Simulation summary

| compound | space group | system | theory | remark | result |
|---|---|---|---|---|---|
| strontium zinc oxide (Sr2Zn3O5) | - | (010) surface slab, approximately 8 Å thick, indexed in the ordered unit cell, with Mg on the outermost Zn sites | HSE | - | calculated smallest direct gap 3.369 eV |
| La2Ni3GaGe4 | P-4m2 | neutral Ga-on-La antisite, 30-atom cell, from the pure elements | r²SCAN+rVV10 | - | defect formation energy 3.90 eV |
| Ta5VC3 | P3m1 | neutral Ta vacancy (site 3 of 5), 36-atom cell | HSE | - | density of states within about 0.4 eV of the Fermi level 0.275 states/eV per atom |
| intermetallic LaPdSn2 | Cmcm, No. 63 | (100) surface plane, film thickness 11.2 Å | HSE | - | work function 3.75 eV |
| Hf2RuPdBi2 | I-42d | (010) surface, 9.0 Å film | HSE | - | calculated smallest direct gap 0.155 eV |
| barium tin telluride (BaSn2Te3) | P-3m1, No. 164 | - | HSE | - | mean electron mass 0.19 m_e |
| InGa4P5 | R3m | - | GGA-PBEsol | - | lattice constant a 3.903 Å; lattice constant c 47.97 Å; density 4.318 g/cm³; mean distance to the nearest neighbour 2.367 Å; shortest distance between two atoms 2.341 Å |
| intermetallic Fe2Co2Ni | R3m, No. 160 | (11-20) surface plane, film thickness 6.2 Å | GGA-PBEsol | - | density of states within about 0.2 eV of the Fermi level 1.204 states/eV per atom; spin polarisation near the Fermi level -66.06 %; largest spin moment on one atom 2.940 μB |
| cerium copper silicide (CeCu2Si2) | I4/mmm, No. 139 | (100) surface plane, film thickness 4.0 Å | r²SCAN+D4 | - | density of states within about 0.2 eV of the Fermi level 1.987 states/eV per atom |
| Ca5PdAg4 | P4/mmm | (101) surface, 7.1 Å film | r²SCAN | - | work function 3.24 eV |
| intermetallic Hf3Sc3Ru4Ni2 | I4/mmm, No. 139 | - | HSE | - | density of states within about 0.4 eV of the Fermi level 0.275 states/eV per atom; energy of mixing from Sc3Ru2Ni and Hf3Ru2Ni in the P4/mmm structure -67.12 meV/atom |
| Nb4GaC2 | R-3m | neutral Nb vacancy (site 2 of 2), 28-atom cell | GGA-PBEsol | - | density of states within about 0.4 eV of the Fermi level 0.464 states/eV per atom |
| intermetallic Y4Rh3Bi8 | P-4m2, No. 115 | - | optB88-vdW | - | density of states within about 0.4 eV of the Fermi level 0.646 states/eV per atom |
| intermetallic CaAg6Ga4 | P-6m2, No. 187 | Pb_Ag (10-fold site), substituted fraction x = 1/18 | HSE | doubtful: it includes the strain energy of another functional's geometry | substitution energy 0.45 eV |
| intermetallic TaIrZn2 | F-43m, No. 216 | - | MGGAC | doubtful: the gap is so narrow that the bands may be inverted | mean electron mass 0.76 m_e |
| Mn2AgAuCu2Al2 | P-4m2 | - | PBEsol+DMFT | - | largest lasting moment of a d shell in the paramagnet 3.476 μB; largest instantaneous moment of a d shell 3.617 μB |
| tantalum niobium nitride (TaNb7N5) | Amm2, No. 38 | neutral Vac_N (next to 6 Nb), 26-site supercell, all Δμ = 0 relative to the elemental phases | r²SCAN | - | defect formation energy 2.68 eV |
| barium aluminum oxide (Ba3Al2O6) | I4/mmm, No. 139 | - | SevenNet-0 (machine-learned potential) | - | volume 15.2 Å³/atom |
| Pu | Fddd | (010) surface, 12.4 Å film | optB86b-vdW | - | density of states within about 0.2 eV of the Fermi level 2.615 states/eV per atom |
| Ga2RaSiSe6 | P1, No. 1 | neutral H_i, 30-atom supercell | GGA-PBEsol | - | net spin moment of the cell 1 μB; largest spin moment on one atom 0.273 μB |
| titanium iron ruthenium silicide (Ti3FeRu5Si3) | Imm2, No. 44 | - | GGA-PBEsol | - | bulk modulus 263 GPa |
| barium copper phosphide (BaCu4P2) | C2/m, No. 12 | (110) surface plane, film thickness 3.8 Å | GGA-PBEsol | - | density of states within about 0.2 eV of the Fermi level 0.269 states/eV per atom |
| intermetallic Ta3Au2 | I4/mmm, No. 139 | - | EAM (force field) | doubtful: it relaxed to a cell whose proportions differ from the given one's by over 8% | shear modulus (Hill average) 43.40 GPa; Young's modulus (Hill average) 119.3 GPa; elastic constant C11 193.6 GPa; elastic constant C12 138.3 GPa; elastic constant C13 144.8 GPa; elastic constant C33 185.1 GPa |
| strontium lanthanum platinum phosphide (SrLaPt2P2) | P63/mmc, No. 194 | neutral Pt_i, 48-atom supercell | SOGGA | - | density of states within about 0.4 eV of the Fermi level 0.372 states/eV per atom |
| magnesium scandium chromium sulfide (MgScCrS4) | Imma, No. 74 | Ti_Sc, substituted fraction x = 1/4 | r²SCAN | - | calculated widest gap near the Fermi level 0.980 eV; calculated gap between filled and empty levels 0.281 eV |
| RbCl2F | P4/mmm, No. 123 | neutral Vac_Cl, 32-site supercell, all Δμ = 0 relative to the elemental phases | r²SCAN | - | defect formation energy 1.15 eV |
| ScSbSe | P4/nmm, No. 129 | (110) surface plane, film thickness 8.0 Å | HSE | - | density of states within about 0.2 eV of the Fermi level 0.348 states/eV per atom |
| Ti5Ru8Al3 | P2/m | neutral Ru vacancy (next to 6 Ru and 8 Ti), 32-atom cell | HSE03 | - | density of states within about 0.4 eV of the Fermi level 0.371 states/eV per atom |
| Zn5MgGeO8 | Immm, No. 71 | - | rigid-ion Morse (force field) | - | bulk modulus 160 GPa |
| intermetallic Ga6AlSn | P4/mmm, No. 123 | neutral Vac_Ga (next to 4 Al and 8 Ga), 32-atom supercell | PBEsol+D3(BJ) | doubtful | density of states within about 0.4 eV of the Fermi level 0.477 states/eV per atom |
| Zn3Hg12Cd6Te19I2 | Cm, No. 8 | near configuration | GGA-PBEsol | doubtful: the reference from which the result counts may be unsound | interaction energy of the pair (negative for attraction) 0.361 eV |
| Ca2BiSbSe4F2 | Imma | - | SevenNet-l3i5+D3(BJ) (machine-learned potential) | - | transverse speed of sound in a polycrystal 1.857 km/s; elastic Debye temperature 219.3 K |